First-principles data

Calculations on Sr6Ni5O15 in R32 with r2SCAN+U shifted to the HSE06 gap yield a calculated offset of the absorption onset above the band gap of 0.09 eV, an absorption threshold for vertical transitions at α = 10 μm⁻¹ of 2.77 eV, a direct absorption coefficient at 589 nm of 0.00 per μm and a maximum theoretical PV efficiency for a 0.5-micrometer-thick absorber (direct absorption only) of 13.5 %.
Calculations on Ce1 Cl2 Cs2 I4 in C2/m, monoclinic with r2SCAN+rVV10 shifted to the HSE06 gap yield a calculated offset of the absorption onset above the band gap of 0.29 eV, an absorption threshold for vertical transitions at α = 10 μm⁻¹ of 2.39 eV, a direct absorption coefficient at 589 nm of 0.037 per μm and a maximum theoretical PV efficiency for a 0.5-micrometer-thick absorber (direct absorption only) of 16.7 %.
Calculations on Br2 H2 O2 Sr1 Yb1 in P3m1, trigonal with r2SCAN shifted to the HSE06 gap yield a calculated offset of the absorption onset above the band gap of 0.21 eV, an absorption threshold for vertical transitions at α = 10 μm⁻¹ of 3.51 eV, a direct absorption coefficient at 589 nm of 0.00 per μm and a maximum theoretical PV efficiency for a 0.5-micrometer-thick absorber (direct absorption only) of 12.0 %.
With r2SCAN+rVV10 shifted to the HSE06 gap, we obtain for Cs1 Cu1 S1 in Pnma, orthorhombic a calculated offset of the absorption onset above the band gap of 0.00 eV, an absorption threshold for vertical transitions at α = 10 μm⁻¹ of 2.94 eV, a direct absorption coefficient at 589 nm of 0.00 per μm and a maximum theoretical PV efficiency for a 0.5-micrometer-thick absorber (direct absorption only) of 11.6 %.